When indium in place of an titanium atom in amorphous Ti38B25N37 (mean over sites) is calculated with RPBE on r²SCAN geometries (remark: not checked against measurements; a learned potential made the glass; other atoms move most in some hops; some hops end in hardly any well; only 2 sites gave a value; sites were chosen for an easy hop of the host's atom), the barrier to hop into a neighbouring Ti vacancy is 0.97 eV.